At the SCAN+rVV10 level, the (11-20) surface of Cu3Al4 (space group R3m) (6.8 Å film) shows a vacuum work function of 4.36 eV.
According to LDA, the (0 1 0) facet of Ge3 Sn1 (space group Imm2) (13.7 Å film, hydrogen-capped) has a vacuum work function of 3.99 eV.
According to rVV10, a free-standing 2D crystal of Nb1 Se1 Si1 (space group P4/nmm) (3 layers) has a vacuum work function of 4.70 eV.
At the HSE06 level, the (0 1 0) facet of As2 Nb3 P2 Ta1 (space group Cm) (5.1 Å film) (remark: doubtful) shows a vacuum work function of 4.53 eV.
According to HSE06, a (100) slab of Ba1 Ge1 P1 Rh2 (about 8 Å thick, with Ir for the outermost Rh) has a vacuum work function of 3.98 eV.
At the PBEsol level, the (110) surface of RuPt (space group P4/mmm) (5.7 Å film) shows a vacuum work function of 5.24 eV.
At the PBEsol level, a (010) film of Ni2GaP (about 8 Å thick (on the ordered crystal's own axes), with As for the outermost P) shows a vacuum work function of 4.76 eV.
At the mTASK level, the (1 1 0) facet of Ca3 Ga2 Pt4 (space group C2/m) (7.8 Å film) shows a vacuum work function of 2.66 eV.
At the r²SCAN level, the (1 1 0) facet of Pd1 Ti1 Zr1 (space group P4/mmm) (9.0 Å film) shows a vacuum work function of 3.81 eV.
According to PBEsol, a sheet of VCl3 (space group P-31m) (1 layer) has a vacuum work function of 5.70 eV.
At the r²SCAN level, the (10-10) surface of SrAu2AgZn2 (space group P-3m1) (15.4 Å film) shows a vacuum work function of 4.10 eV.
According to PBEsol, the (100) surface of Mn3Fe (space group I4/mmm) (3.5 Å film) (remark: doubtful: the cells may differ in a second way, such as a distortion that only some of them made, so their differences needn't come from the stated change) has a vacuum work function of 3.94 eV.
According to r2SCAN+rVV10, a sheet of Cu2Te (space group Cmcm) (1 layer) (remark: doubtful) has a vacuum work function of 4.36 eV.
According to r²SCAN, the (0001) facet of Ca2 Pd6 Si1 (space group R3̄m) (5.0 Å film) has a vacuum work function of 4.38 eV.
According to PBEsol, the (112̄0) facet of Hf3 In3 Ti2 (space group P6₃/mcm) (8.2 Å film) has a vacuum work function of 4.56 eV.
At the HSE12 level, the (1 0 0) facet of Au2 Rh1 Sc1 (space group I4/mmm) (9.7 Å film) shows a vacuum work function of 4.29 eV.
According to LDA, the (1 0 0) facet of Ba1 Co1 Si2 (space group Pmmn) (5.8 Å film) has a vacuum work function of 2.90 eV.
At the MS-B86bl level, a (110) slab of Au1 Ca2 Pd1 (about 10 Å thick, with Sc for the outermost Ca) shows a vacuum work function of 3.32 eV.
According to LDA, the (1 1 0) facet of Ag3 Cu7 (space group P4mm) (7.7 Å film) has a vacuum work function of 4.86 eV.
According to PBEsol, the (1 1 0) facet of Mo1 Nb2 W1 (space group F4̄3m) (9.0 Å film) has a vacuum work function of 4.58 eV.
According to LDA, the (101̄0) facet of Al6 Rh1 Zn2 (space group P6̄2m) (6.1 Å film) has a vacuum work function of 4.31 eV.
At the r²SCAN level, the (110) surface of MgZrRuRh (space group F-43m) (4.5 Å film) shows a vacuum work function of 4.21 eV.
According to vdW-DF-cx, the (112̄0) facet of C3 N1 Ti3 V1 (space group R3m) (7.5 Å film) has a vacuum work function of 3.99 eV.
At the r2SCAN+SOC level, the (110) surface of LaYAg2 (space group Fm-3m) (7.8 Å film) shows a vacuum work function of 3.05 eV.